Simulation summary

| crystal | space group | system | functional | remark | result |
|---|---|---|---|---|---|
| AlBN2 | Cm, #8 | uniaxial strain ε = +3% along [010] | PBEsol | - | strain energy 15.45 meV atom⁻¹; stress along the uniaxial loading direction (positive for tension) 18.75 GPa |
| ordered W0.5Mo0.5S2 | - | atomically thin sheet, uniaxial strain of +1.5% in the sheet plane, transverse to the shortest primitive vector | PBEsol | - | strain energy 2.643 meV atom⁻¹; uniaxial stress as force per unit width (positive for tension) 1.997 N/m |
| ordered PbZr0.5Ti0.5O3 | Imm2, #44 | under +2.25% shear between [001] and [010] | SevenNet-l3i5+D3(BJ) (machine-learned potential) | - | strain energy 0.776 meV atom⁻¹; shearing stress 0.946 GPa |
| Au2SnTe4Zn | I-42m, #121 | under +1.12% shear between [110] and [001] | MACE-MPA-0 (machine-learned potential) | - | strain energy 0.167 meV atom⁻¹; shearing stress 0.146 GPa |
| ordered Ta0.5Nb0.5As | Imm2, #44 | (100) in-plane biaxial strain of +1.6% | r2SCAN | - | strain energy 7.289 meV atom⁻¹; avg. in-plane stress (+ = tension) 4.230 GPa |
| Al2NP | P3m1, #156 | (10-10) in-plane biaxial strain of -1.2% | PBEsol | - | strain energy 2.861 meV atom⁻¹; avg. in-plane stress (+ = tension) -2.728 GPa |
| ordered Ge0.1Si0.9 | R3m, #160 | uniaxial strain ε = +1.6% along [0001] | PET-OMAD-S (machine-learned potential) | - | strain energy 2.423 meV atom⁻¹; stress along the uniaxial loading direction (positive for tension) 2.378 GPa |
| ordered Zr0.5Ti0.5N | P3m1, #156 | (0001) in-plane biaxial strain of +1% | PET-OMAD-S (machine-learned potential) | - | strain energy 2.509 meV atom⁻¹; avg. in-plane stress (+ = tension) 3.765 GPa |
| MoTaTiW | Cmm2, #35 | (010) in-plane biaxial strain of +1.6% | EAM (force field) | - | strain energy 9.153 meV atom⁻¹; avg. in-plane stress (+ = tension) 5.343 GPa |
| ordered Mg0.25Cd0.5Zn0.25O | Amm2, #38 | (001) biaxial strain, ε∥ = -3.6%, ε⊥ = 0 | PBEsol | - | strain energy 30.63 meV atom⁻¹; avg. in-plane stress (+ = tension) -10.06 GPa |
| BeO2Zn | Pmn2_1, #31 | (001) biaxial strain, ε∥ = -3%, ε⊥ = 0 | PBE | doubtful | strain energy 23.47 meV atom⁻¹ |
| AsTe | Fm-3m, #225 | (111) in-plane biaxial strain of -0.5% | PBEsol | - | strain energy 0.093 meV atom⁻¹; avg. in-plane stress (+ = tension) -0.210 GPa |
| PrNi2B2C | I4/mmm | -1.2% biaxial strain in the (110) plane | SevenNet-0 (machine-learned potential) | - | strain energy 3.137 meV atom⁻¹; avg. in-plane stress (+ = tension) -3.619 GPa |
| Sb2SeTe2 | - | sheet, -0.5% uniaxial strain along a shortest lattice vector | MACE-MPA-0 (machine-learned potential) | - | strain energy 0.101 meV atom⁻¹; uniaxial stress as force per unit width (positive for tension) -0.203 N/m |
| 4H-carborundum | - | (0001) in-plane biaxial strain of +1.5% | AM05 | - | strain energy 8.333 meV atom⁻¹; avg. in-plane stress (+ = tension) 8.460 GPa |
| As4CdIn4S | R3m, #160 | (10-10) in-plane biaxial strain of +0.5% | PBEsol | - | strain energy 0.341 meV atom⁻¹; avg. in-plane stress (+ = tension) 0.451 GPa |
| ordered In0.5Ga0.5Se | P6_3mc, #186 | (0001) in-plane biaxial strain of -1% | PBE+D3(BJ) | - | strain energy 1.763 meV atom⁻¹; avg. in-plane stress (+ = tension) -0.956 GPa |
| SnF2 (tin difluoride) | P4_12_12, #92 | (110) in-plane biaxial strain of -1% | CHGNet 0.3.0 (machine-learned potential) | - | strain energy 0.739 meV atom⁻¹; avg. in-plane stress (+ = tension) -0.635 GPa |
| AuPb4Pd | I422, #97 | (001) in-plane biaxial strain of -1.2% | PET-MAD-S 1.6 (machine-learned potential) | - | strain energy 1.408 meV atom⁻¹; avg. in-plane stress (+ = tension) -0.758 GPa |
| anatase titanium(IV) oxide | I4_1/amd, #141 | (100) in-plane biaxial strain of +0.8% | Buckingham (force field) | - | strain energy 1.732 meV atom⁻¹; avg. in-plane stress (+ = tension) 2.995 GPa |
| Ag2AsBiK4 | Amm2, #38 | (001) in-plane biaxial strain of +3% | PET-MAD-S 1.6+D3(BJ) (machine-learned potential) | - | strain energy 5.132 meV atom⁻¹; avg. in-plane stress (+ = tension) 0.770 GPa |
| Al8Co3Cu3Rh2 | Pmm2, #25 | under +2.25% shear between [100] and [010] | PET-OMat-S (machine-learned potential) | - | strain energy 2.159 meV atom⁻¹; shearing stress 2.405 GPa |
| spinel ZnIn2O4 | Fd-3m | +2.4% uniaxial strain along [001], other dimensions held | PET-MAD-S 1.6 (machine-learned potential) | - | strain energy 4.737 meV atom⁻¹; stress along the uniaxial loading direction (positive for tension) 4.946 GPa |
| LaYO3 (lanthanum yttriate) | P3m1, #156 | (10-10) in-plane biaxial strain of +3% | PBE | - | strain energy 5.088 meV atom⁻¹; avg. in-plane stress (+ = tension) 1.847 GPa |
| AgCuHgI4 | P222, #16 | (001) biaxial strain, ε∥ = +2%, ε⊥ = 0 | PET-MAD-S 1.6 (machine-learned potential) | - | strain energy 3.510 meV atom⁻¹; avg. in-plane stress (+ = tension) 0.756 GPa |
| AlBBiPd6 | P-6, #174 | uniaxially strained by -3.6% along [0001], zero transverse strain | PET-OMat-S (machine-learned potential) | - | strain energy 11.96 meV atom⁻¹; stress along the uniaxial loading direction (positive for tension) -7.298 GPa |
| CoNi2PtSi4 | Pm, #6 | uniaxial strain ε = -1.6% along [010] | PET-OMAD-S (machine-learned potential) | - | strain energy 0.700 meV atom⁻¹; stress along the uniaxial loading direction (positive for tension) -1.097 GPa |
| ordered Si0.25Ge0.75O2 | C2, #5 | uniaxial strain ε = +1% along [100] | CHGNet 0.3.0 (machine-learned potential) | - | strain energy 0.163 meV atom⁻¹; stress along the uniaxial loading direction (positive for tension) 0.372 GPa |
| PtPdSi2 | Pmc21 | +1.2% biaxial strain in the (010) plane | SevenNet-0 (machine-learned potential) | - | strain energy 1.476 meV atom⁻¹; avg. in-plane stress (+ = tension) 1.272 GPa |
| GeSe6Sn2 | - | atomically thin sheet, +1.5% equibiaxial in-plane strain | PET-OMat-S (machine-learned potential) | - | strain energy 4.336 meV atom⁻¹; mean in-plane 2D stress (positive = tensile) 1.076 N/m |
| Ag4NiPdSn2 | P-4m2, #115 | under +4.5% shear between [001] and [110] | PBE | - | strain energy 5.174 meV atom⁻¹; shearing stress 2.000 GPa |
| Cl6Mg2Zn | C2/m, #12 | (001) in-plane biaxial strain of -1% | PBE+D3(BJ) | - | strain energy 1.463 meV atom⁻¹; avg. in-plane stress (+ = tension) -0.940 GPa |